First-principles data

MgF2(110), ligand transfer F* + In(CH3)3 → CH3* + InF(CH3)2, which hands CH3 to a top Mg atom (originally bonded to 5 F), 1.58 nm² cell by rev-vdW-DF2//r²SCAN+rVV10 (remark: not checked against measurements; the ligand ends on another atom) => reaction energy from the separated reactants to the separated products 1.63 eV
bixbyite In2O3 (space group Ia-3), Zn on In's site next to Zr on In's site, in its lowest form at each charge by HSE06 (remark: the pair may not be bound; not checked against measurements) => trace of the relaxation volume tensor for q = +2, E_F at the VBM -1.0 Å³, ΔV_rel (q = +2, E_F = E_C) 10.9 Å³
P42/nmc-phase ZrO2 whose cation sites are 12.5% Al and whose O sites are 3.12% vacant, the vacancies compensating the dopant, film constrained in plane to the (111) net of the polar phase, biaxially strained by -2%, own lowest-energy orientation, alloy modeled by one Zr28Al4O62 SQS by r²SCAN+rVV10 (remark: this method missed its lab check; the tetragonal cell is distorted, and is tetragonal only on average) => energy relative to the antipolar Pbca film -87.9 meV per formula unit
F-substituted α-Al2O3(1-102) (initially bare, 1.6 O replaced per nm², 2 F per replaced O), removal of one surface atom as AlF3(g), surface unit cell of 1.22 nm² by HSE06//r²SCAN+rVV10 (remark: not checked against measurements; a rebuilt layer, which a real surface needn't reach; an upper bound) => energy required for removal at the least strongly held site found, any ligands being taken from the surface 6.30 eV
Pmn21-HfO2 (polar orthorhombic) as a freestanding (101) slab 6 cation layers thick, (hkl) referred to 3.4 × 5.1 × 3.8 Å, 2 H2O adsorbed on either face per 26 Å² cell, faces denoted by the polarization sense as cut by r²SCAN on r²SCAN+rVV10 geometries (remark: not checked against measurements) => bulk energy of the parent phase with respect to monoclinic P21/c bulk 125.0 meV per cation
non-crystalline Ga2O3, O atom (bonded to 3 Ga at 1.85 to 1.95 Å) (the 2nd highest in coupling of 3 such), pristine structure from quench run 6 by LAK on r²SCAN geometries (remark: such values missed their lab check; a learned potential made the glass) => ¹⁷O quadrupolar coupling constant C_Q 5.29 MHz
Si2H6* dissociation to SiH3SiH2* and H* on the Ni/Si-terminated NiSi(111) surface at a preadsorbed Cl coverage of 6.9 nm⁻², 1.16 nm² surface supercell by RPBE//rev-vdW-DF2 (remark: the surface itself rearranges; the reactant is unbound in this method, so this means little) => barrier height from the adsorbed reactant to the transition state 0.31 eV
hexagonal GaN, Rh at an interstitial site, charge +1, spin 1, about C3v symmetry, nucleus: Ga with 4 N at 1.94 to 1.96 Å, 3.95 Å from the atom with the most spin, mean of 3 alike by DD-PBE0 on HSE06 geometries (remark: the isotropic part lacks core polarization) => ⁶⁹Ga isotropic hyperfine coupling 23.4 MHz, Ga-69 dipolar hyperfine constant A_dip (A∥ = A_iso + 2A_dip) 2.36 MHz
glassy TiO2, reaction Ti-O + CH3OH → Ti-OCH3 + H-O of one molecule with one Ti-O bond, representative scissile bond of 1.96 Å, attacked Ti center 6-fold coordinated by O, departing O 3-fold by Ti, angled 99° and 102° from that bond by r²SCAN+rVV10 (remark: not checked against measurements; a learned potential made the glass; other bonds change too; the search is unsure in glasses with a metal) => encounter complex energy relative to the infinitely separated molecule and glass 0.00 eV
splitting of CHNH* into CH* and NH* on the NiAl(100) surface with aluminum as the outermost layer by harmonic transition-state theory on optB88-vdW//rev-vdW-DF2 (remark: the same calculation in rev-vdW-DF2 missed its lab check on barriers) => base-10 logarithm of the forward reaction rate constant in s⁻¹ at 200 °C 3.3, base-10 logarithm of the forward reaction rate constant in s⁻¹ at 300 °C 5.1, base-10 logarithm of the forward reaction rate constant in s⁻¹ at 400 °C 6.4, log10 of the site-normalized backward rate constant in s⁻¹ at unit coverages, 300 °C 2.0
hexagonal La2O3 (space group P-3m1), Al on La's site next to interstitial H, charge 0, spin 1/2, about C1 symmetry, nucleus: La with 7 O at 2.33 to 2.75 Å, 3.86 Å from the atom with the most spin by r²SCAN on HSE06 geometries (remark: this charge is never the stable one; the cell is far too small for this state) => atomic spin population (Voronoi partitioning) 0.007 electrons
one B atom on a free-standing hexagonal BN monolayer with one N atom and its three nearest neighbours removed and the 6 atoms at the pore edge replaced by O by r²SCAN+rVV10 (remark: not checked against measurements; roughly relaxed, and needn't be a minimum or a saddle) => energy relative to the free atom held at the neck of the widest channel -0.15 eV
zinc-blende AlAs, O replacing As paired with H at an interstitial site, charge 0, atom: O with 3 Al at 1.87 to 1.96 Å, part of the defect by PBEsol ΔSCF on r²SCAN geometries (remark: such values missed their lab check; one k-point can split like atoms by about 0.3 eV) => O 1s BE shift referenced to the oxygen-on-arsenic defect with charge +1 -0.55 eV
Al2O3 on Al0.25Ga0.75N(0001), added S atom (bonded to 3 Al at 2.23 to 2.25 Å; 0.7 Å into the Al0.25Ga0.75N from the interface at the N face (000-1) of Al0.25Ga0.75N) at an N dangling bond (backed by three Al) with S in place of the N (charge 0; 0.7 Å into the Al0.25Ga0.75N from the interface at the N face (000-1) of Al0.25Ga0.75N) in a stack by r²SCAN ΔSCF on HSE06 geometries (remark: atoms' shifts narrowly missed their lab check; one small model of the interface; the glass has partly ordered) => S 2p3/2 core-level energy below the Al0.25Ga0.75N valence band maximum, with one-point calibration to experiment 160.26 eV
WSi2(112) surface reaction SiHCl3* → SiHCl2* + Cl* (tetragonal structure, Si-terminated slab, 14.5 at./nm² of preadsorbed Si), 1.24 nm² surface supercell by r²SCAN+rVV10//rev-vdW-DF2 (remark: the same calculation in rev-vdW-DF2 missed its lab check on clean surfaces' barriers; the surface itself rearranges; an adsorbed state may be short-lived; the search may have missed a lower arrangement of the layer; the saddle is mainly another motion than the bond's breaking) => reverse reaction barrier with respect to separately adsorbed products 1.93 eV
a shorted capacitor of polar (Pca21) Hf0.5Zr0.5O2 (001) between O-ended RuO2(100) electrodes, 8 cation planes thick, ordered alloy, rutile RuO2 strained to fit the film, abrupt single-domain model, polarization counted from cubic fluorite, with 1/2 O added and 1/2 H added for each outermost cation at its top interface, polarized away from the top interface by r²SCAN+rVV10 (remark: not checked against measurements; an energy is sensitive to spin; the film became distorted at an interface; the reference film became distorted at an interface; includes any change in the interface's reconstruction) => energy change from the stoichiometric interface relative to O2 and H2 at 0 K, uncorrected -0.81 eV per OH added
initially clean Al(110) with 17.8 O atoms added per nm², recoil ejection of O from the surface, one trajectory with 10.77 eV imparted along the outward normal to the topmost atom, O, held to the surface by 2 O-Al bonds, 0.90 nm² surface cell at 0 K by r²SCAN molecular dynamics => m(O) within the atomic spheres at t = 4.84 fs 0.00 Bohr magnetons, m(O) within the atomic spheres at t = 10.46 fs 0.00 Bohr magnetons, m(O) within the atomic spheres at t = 16.51 fs 0.00 Bohr magnetons, m(O) within the atomic spheres at t = 26.49 fs 1.12 Bohr magnetons, m(O) within the atomic spheres at t = 39.3 fs 1.15 Bohr magnetons, m(O) within the atomic spheres at t = 55.28 fs 1.25 Bohr magnetons
gaseous MnH(CO)2, name: dicarbonylhydridomanganese by binary-encounter-Bethe (BEB) theory on G0W0 levels//ωB97X-D3(BJ) (remark: not checked against measurements; a ground state's spin is unsure) => maximum total electron-impact ionization cross section 10.6 Å², electron energy E_max at peak ionization cross section 90 eV
antipolar orthorhombic (Pbca) ZrO2 with N on 3.12% of the anion sites and H on 3.12% of the anion sites, stress-free, Zr32O60N2H2 cell by PBEsol (remark: not checked against measurements) => energy above the polar orthorhombic phase (Pca2_1) -9.2 meV per formula unit
Ru (space group P63/mmc, hexagonal), (0001) cleavage through a layer of substitutional Co on Ru sites, 7.9 Co atoms/nm² (1 per 2 primitive surface cells), charge-neutral supercell, cleaved between atomic layers 2.13 Å apart by r2SCAN => traction at a rigid opening displacement of 0.25 Å 29.0 GPa, traction at a rigid opening displacement of 0.45 Å 35.4 GPa, traction at a rigid opening displacement of 0.57 Å 36.3 GPa, traction at a rigid opening displacement of 0.65 Å 35.8 GPa, traction at a rigid opening displacement of 0.9 Å 31.8 GPa, traction at a rigid opening displacement of 1.4 Å 19.3 GPa
initially bare Si(100), with buckled dimers (p(2×2)), after adsorbing 13.5 N per nm², reaction 1/2 N2(g) → N(surface), 1.18 nm² cell by HSE06//r²SCAN+rVV10 (remark: r2SCAN+rVV10 missed its lab check on metals; a rebuilt layer, which a real surface needn't reach) => ΔE_r averaged over coverage from 0 to this value -1.49 eV, mean energy change of the reaction on going from 10.2 nm⁻² to this coverage -1.84 eV
gas-phase protolysis YCp3 + HI → YCp2I + CpH by ωB97X-D3(BJ) => entropy change from separated reactants to the transition state on the singlet potential energy surface at 298 K and 1 bar -144.4 J/(mol K), zero-point energy of the singlet transition state relative to the separated reactants 1.1 kJ/mol
gas-phase silylation Cu(iPr-amd) + Si2Cl6 → Cu(SiCl3) + SiCl3N(C(CH3)(NCH(CH3)2))(CH(CH3)2), iPr-amd: N,N'-diisopropylacetamidinate by PBE0-D3(BJ)//ωB97X-D3(BJ) (remark: not checked against measurements) => ΔH_rxn at 298 K -100.8 kJ/mol
B4 ZnO, F replacing O paired with a vacancy on the Zn sublattice, spin magnetic moments of 2 and 1 μB in charge states +1 and 0, respectively by HSE06 + one-dimensional multiphonon theory (remark: the carrier changes its orbital on the way; such values missed their lab check badly, and real capture can be far faster) => direct non-radiative multiphonon capture cross-section for holes at 300 K, defect initially in charge state 0 7e-15 cm², direct non-radiative multiphonon capture cross-section for holes at 150 K, defect initially in charge state 0 1e-14 cm², direct non-radiative multiphonon capture cross-section for holes at 450 K, defect initially in charge state 0 5.6e-15 cm², C_p (300 K, direct multiphonon capture, defect charge q = 0 before capture) 6.2e-08 cm³/s, apparent activation energy E_σ for hole capture at charge 0, from the cross-section near 300 K -0.01 eV
perovskite CaTiO3 doped with Bi and K on the Ca site (1 and 1 per 8 formula units, respectively), lowest-energy configuration found, zero stress, Pmm2, pseudocubic axes a ≤ b ≤ c by r²SCAN+rVV10 (remark: not checked against measurements; functionals give different space groups) => lattice constant a 3.805 Å, length of lattice vector b 3.844 Å, unit-cell dimension c 3.904 Å, unit-cell volume per formula unit (V/Z) 57.09 Å³
the aqueous cleavage of the Si-O bond of SiF3-OSiH3 (a cluster model of SiO2) by HF2⁻, 1 further explicit water, etchant at 1 mol/L, associative path by PBE0-D3(BJ)/SMD//B3LYP-D4 (remark: this method missed its lab check; the change with temperature is unreliable; with so few waters the barrier may be far off) => decadic logarithm of the Eyring–Polanyi rate per bond in s⁻¹ at 80 °C with etchant at 1 mol dm⁻³ 6.9
amorphous In-Ga-Zn oxide (In:Ga:Zn = 1:3:6), Zn atom (bonded to 3 O and 1 H; to 4 O without the defect; 1.58 Å from the defect) at an O vacancy holding one H (charge -1; as H on metal; the missing O was bonded to 4 Zn; nearest metals Zn at 1.6 Å, Zn at 1.8 Å, Zn at 1.8 Å, Zn at 2.3 Å and Zn at 3.1 Å) by r2SCAN (remark: not checked against measurements; a learned potential made the glass; metals trap two of the electrons, and in HSE06 such forms are almost never as stable as charge +1; without the cell's charged background, about 0.2 eV higher per unit of positive charge; with the core hole its sign may differ) => initial-state Zn 1s binding energy relative to the average for zinc in the defect-free film 0.80 eV, change in the atom's initial-state Zn 1s binding energy on introducing the defect 0.48 eV
wet-etch step in which HF in water breaks the Ge-Si bond of the SiGe cluster model Ge(SiH3)(OH)2-SiH3, cluster-continuum, 1 added explicit waters, etchant at 1 M, direct pathway without adduct intermediate by LC-ωPBE-D3(BJ)/SMD//B3LYP-D4 (remark: this method missed its lab check) => reactant-complex free energy at 25 °C, referenced to the free reactants 18.8 kJ/mol, free-energy barrier from the separated reactants for Ge–F bond formation and Ge–Si bond cleavage with hydrogen transfer at 25 °C 198.7 kJ/mol, Gibbs free energy of the product complex relative to the separated reactants at 25 °C -18.8 kJ/mol
gas-phase reaction MoO2(acac)2 + cyclo[NHSiH2NHSiH2] → MoO2(NHSiH2NHSiH2OC(CH3)(CHC(O)(CH3)))(acac), second reactant: a molecular model of a silazane ring of two Si; surface modeled: silicon nitride; acac: acetylacetonate by ωB97M-V//ωB97X-D3(BJ) (ωB97X-V for some structures) (remark: not checked against measurements; another of the model's groups binds in the highest saddle, which may lie too low; a structure keeps a stray imaginary mode; part of the path wasn't followed, so the barrier may be higher) => ΔH‡(298 K) relative to separated reactants on the singlet surface 22.1 kJ/mol
interstitial Cu at the Σ5 (210)[001] symmetric tilt grain boundary in rock-salt TiN, 1 solute atom per 0.80 nm² by r2SCAN (remark: not checked against measurements) => energy of the solute at its most stable segregation site minus that at an interstitial site in bulk TiN -6.92 eV
w-Al0.67Sc0.33N(0001) capacitor (Pt(111) electrodes, shorted, V = 0), 8 cation planes, zigzag-chain alloy, strained fcc platinum electrodes, atomically sharp interfaces, single domain, W interlayer substituting the first metal plane of the top electrode, polarization pointing away from the top electrode by HSE06 band edges on the r²SCAN+rVV10 line-up (remark: this method missed its lab check) => E_C − E_F at the interface that the polarisation points away from 1.03 eV, Schottky barrier for electrons Φ_Bn (P toward the contact) 2.62 eV, hole barrier Φ_h at the interface with negative bound polarization charge 3.30 eV, hole barrier Φ_h at the interface with positive bound polarization charge 1.71 eV
α-cristobalite SiO2(101) with 2.4 OSiMe3 and 2.4 OH per nm², F atom (bonded to Si of the surface) of reacted SF4 (split into CH3F3S (with CH3 from the slab, with no bond to the surface) and F (on Si)), coverage 0.61 per nm² by PBEsol ΔSCF on r²SCAN+rVV10 geometries (remark: its lab check passed, but had no case like this; one of several forms of this termination; other products may be lower) => F 1s BE (vs. E_vac of the adsorbate-free surface, one-point calibration to experiment) 691.01 eV